Relaxed structures from a DFT study of the ligand transfer F* + HCl → Cl* + HF, which hands Cl to a top Mg atom (originally bonded to 5 F) on MgF2(110)

They can include metastable forms and reference structures, such as a clean host or a free molecule. Learned potentials proposed many of the starting structures, and made any amorphous part.

A slab (ClF96HMg48), relaxed in r2SCAN+rVV10 with the first 40 atoms held:
146
Lattice="13.0206 0 0 6.5103 12.1487 0 0 0 22.5" pbc="T T F"
F 0.002 -0.001 6
F 6.512 -0.001 6
F 6.512 3.036 6
F 13.023 3.036 6
F 6.512 6.074 6
F 13.022 6.073 6
F 6.512 9.111 6
F 13.022 9.111 6
Mg 6.51 1.518 7.135
Mg 13.02 1.518 7.135
Mg 6.51 4.555 7.135
Mg 13.02 4.555 7.135
Mg 6.51 7.592 7.135
Mg 13.02 7.592 7.135
Mg 6.51 10.629 7.135
Mg 13.02 10.629 7.135
F 2.028 1.517 7.167
F 4.482 1.518 7.162
F 8.538 1.517 7.167
F 10.992 1.518 7.162
F 4.481 4.555 7.162
F 8.538 4.554 7.167
F 10.992 4.554 7.162
F 15.048 4.555 7.167
F 4.481 7.592 7.163
F 8.538 7.591 7.167
F 10.992 7.591 7.162
F 15.048 7.592 7.167
F 8.538 10.629 7.167
F 10.992 10.629 7.162
F 15.048 10.629 7.167
F 17.503 10.629 7.162
Mg 3.255 -0.001 7.346
Mg 9.765 -0.001 7.346
Mg 3.255 3.036 7.346
Mg 9.765 3.036 7.346
Mg 3.255 6.074 7.346
Mg 9.765 6.073 7.346
Mg 9.765 9.11 7.346
Mg 16.275 9.111 7.346
F 0.002 0.003 8.55
F 6.515 0 8.549
F 6.514 3.037 8.549
F 6.517 6.074 8.547
F 13.027 6.068 8.549
F 6.514 9.115 8.542
F 13.026 9.11 8.546
F 13.022 3.034 8.561
F 3.225 0.003 9.272
F 9.763 0.004 9.259
F 3.229 3.024 9.262
F 9.763 3.036 9.262
F 9.759 6.064 9.256
F 16.252 6.073 9.256
F 9.746 9.122 9.257
F 16.264 9.112 9.257
Mg 6.497 0.002 10.535
F 5.206 1.519 10.515
F 7.803 1.52 10.544
Mg 9.756 1.519 10.535
F 11.717 1.523 10.541
Mg 6.498 3.036 10.533
Mg 13.009 3.042 10.55
Mg 3.253 4.555 10.525
F 5.208 4.559 10.503
F 7.805 4.55 10.546
Mg 9.76 4.552 10.539
F 11.718 4.556 10.533
Mg 6.504 6.069 10.53
Mg 13.016 6.08 10.526
F 5.204 7.584 10.494
F 7.803 7.589 10.536
Mg 9.763 7.589 10.516
F 11.72 7.589 10.5
F 14.315 7.599 10.545
Mg 16.271 7.595 10.531
Mg 6.498 9.1 10.51
Mg 13.008 9.116 10.526
F 11.717 10.632 10.51
F 14.313 10.632 10.541
Mg 16.267 10.63 10.528
F 18.224 10.626 10.506
Mg 19.517 12.144 10.519
F 1.279 1.519 10.596
Mg 3.249 1.509 10.574
F 14.309 4.552 10.57
F 7.793 10.627 10.567
Mg 9.759 10.638 10.565
F 9.779 3.032 11.818
F 3.292 3.062 11.798
F 3.274 6.081 11.799
F 9.769 6.074 11.802
F 9.8 9.083 11.786
F 16.297 9.117 11.808
F 9.805 12.143 11.849
F 16.28 12.145 11.805
F 6.483 0.008 12.517
F 6.473 3.04 12.517
F 6.473 6.065 12.516
F 12.98 6.099 12.506
F 6.415 9.063 12.485
F 12.981 9.126 12.507
F 19.415 12.123 12.516
F 12.931 3.064 12.584
F 1.954 1.551 13.646
Mg 3.22 3.039 13.712
Mg 9.759 3.035 13.734
Mg 9.747 6.077 13.715
Mg 16.263 6.08 13.712
Mg 9.752 9.106 13.694
Mg 16.264 9.115 13.722
F 8.474 10.566 13.662
Mg 16.221 12.145 13.713
Mg 13.002 1.483 13.846
F 15.014 4.577 13.818
Mg 6.491 10.563 13.826
Mg 9.721 12.143 13.831
F 4.441 1.539 13.942
Mg 6.469 1.526 13.939
F 8.522 1.53 13.882
F 10.988 1.478 13.929
Mg 6.489 4.549 13.936
F 4.452 4.558 13.936
F 8.527 4.554 13.882
F 10.983 4.563 13.913
Mg 13.003 4.63 13.923
F 4.465 7.596 13.938
Mg 6.493 7.571 13.931
F 8.515 7.589 13.866
F 10.975 7.592 13.912
Mg 13.004 7.632 13.915
F 15.033 7.601 13.855
F 10.962 10.612 13.933
Mg 12.983 10.644 13.933
F 15.026 10.621 13.868
F 17.491 10.654 13.954
F 6.522 9.117 15.039
F 6.529 0.008 15.065
F 6.524 3.04 15.073
F 6.515 6.066 15.072
F 13.029 6.133 15.059
F 13.039 9.13 15.064
F 6.732 12.077 15.057
H 8.023 12.117 15.601
Cl 13.087 2.993 15.691
F 9.015 12.137 15.723

A slab (ClF96HMg48), relaxed in r2SCAN+rVV10 with the first 40 atoms held:
146
Lattice="13.0206 0 0 6.5103 12.1487 0 0 0 22.5" pbc="T T F"
F 0.002 -0.001 6
F 6.512 -0.001 6
F 6.512 3.036 6
F 13.023 3.036 6
F 6.512 6.074 6
F 13.022 6.073 6
F 6.512 9.111 6
F 13.022 9.111 6
Mg 6.51 1.518 7.135
Mg 13.02 1.518 7.135
Mg 6.51 4.555 7.135
Mg 13.02 4.555 7.135
Mg 6.51 7.592 7.135
Mg 13.02 7.592 7.135
Mg 6.51 10.629 7.135
Mg 13.02 10.629 7.135
F 2.028 1.517 7.167
F 4.482 1.518 7.162
F 8.538 1.517 7.167
F 10.992 1.518 7.162
F 4.481 4.555 7.162
F 8.538 4.554 7.167
F 10.992 4.554 7.162
F 15.048 4.555 7.167
F 4.481 7.592 7.163
F 8.538 7.591 7.167
F 10.992 7.591 7.162
F 15.048 7.592 7.167
F 8.538 10.629 7.167
F 10.992 10.629 7.162
F 15.048 10.629 7.167
F 17.503 10.629 7.162
Mg 3.255 -0.001 7.346
Mg 9.765 -0.001 7.346
Mg 3.255 3.036 7.346
Mg 9.765 3.036 7.346
Mg 3.255 6.074 7.346
Mg 9.765 6.073 7.346
Mg 9.765 9.11 7.346
Mg 16.275 9.111 7.346
F 6.51 0 8.548
F 13.02 0.006 8.547
F 6.51 3.036 8.55
F 6.51 6.073 8.548
F 13.019 6.067 8.547
F 6.512 9.112 8.545
F 13.022 9.11 8.546
F 13.02 3.036 8.565
F 3.241 0.014 9.26
F 9.772 0.003 9.259
F 3.238 3.036 9.273
F 9.774 3.036 9.26
F 9.773 6.07 9.259
F 16.262 6.058 9.26
F 9.761 9.108 9.254
F 16.271 9.113 9.254
Mg 6.506 0.002 10.53
F 5.211 1.519 10.53
F 7.81 1.518 10.529
Mg 9.763 1.518 10.534
Mg 6.507 3.036 10.534
F 5.211 4.554 10.53
F 7.81 4.555 10.529
Mg 9.763 4.555 10.534
Mg 6.506 6.071 10.53
Mg 13.017 6.082 10.517
F 5.211 7.591 10.515
F 7.809 7.588 10.529
Mg 9.764 7.592 10.531
F 11.719 7.599 10.514
F 14.316 7.597 10.527
Mg 16.275 7.592 10.52
Mg 6.509 9.105 10.525
Mg 13.019 9.117 10.526
F 7.806 10.625 10.526
Mg 9.765 10.63 10.519
F 11.721 10.63 10.515
F 14.319 10.633 10.528
Mg 16.274 10.63 10.531
F 18.229 10.623 10.514
Mg 6.506 12.14 10.517
F 1.287 1.522 10.579
Mg 3.254 1.528 10.568
F 11.724 1.522 10.554
Mg 13.017 3.036 10.558
Mg 3.254 4.545 10.568
F 11.724 4.55 10.554
F 14.308 4.551 10.579
F 9.772 0 11.808
F 9.768 3.036 11.809
F 3.266 6.095 11.795
F 9.772 6.073 11.808
F 9.769 9.111 11.799
F 16.279 9.111 11.799
F 9.776 12.126 11.795
F 3.27 3.036 11.855
F 6.51 -0.001 12.511
F 6.521 3.036 12.513
F 6.51 6.074 12.511
F 12.976 6.116 12.494
F 6.499 9.094 12.508
F 13.009 9.127 12.508
F 19.486 12.105 12.493
F 12.969 3.036 12.615
Mg 9.745 3.036 13.719
Mg 9.758 6.078 13.721
Mg 16.27 6.077 13.705
Mg 9.76 9.113 13.712
Mg 16.27 9.108 13.712
Mg 9.76 12.144 13.705
Mg 16.268 12.143 13.721
F 1.981 1.478 13.771
Mg 3.256 3.036 13.833
F 15.002 4.595 13.772
Mg 13.014 1.429 13.868
F 4.48 1.489 13.879
Mg 6.495 1.519 13.929
F 8.538 1.513 13.896
F 10.997 1.522 13.909
F 4.48 4.584 13.879
Mg 6.496 4.553 13.93
F 8.538 4.559 13.896
F 10.997 4.55 13.909
Mg 13.013 4.643 13.868
F 4.477 7.594 13.904
Mg 6.504 7.575 13.929
F 8.533 7.594 13.887
F 10.986 7.598 13.903
Mg 13.013 7.636 13.917
F 15.038 7.6 13.878
Mg 6.503 10.585 13.917
F 8.528 10.622 13.878
F 10.987 10.627 13.904
Mg 13.015 10.647 13.929
F 15.043 10.627 13.887
F 17.496 10.623 13.902
F 13.018 6.119 15.044
F 6.507 12.102 15.044
F 6.527 0.006 15.068
F 6.514 3.036 15.059
F 6.528 6.067 15.067
F 6.511 9.088 15.067
F 13.021 9.134 15.067
Cl 13.083 3.036 15.749
F 2.879 3.035 15.811
H 1.897 3.035 15.933
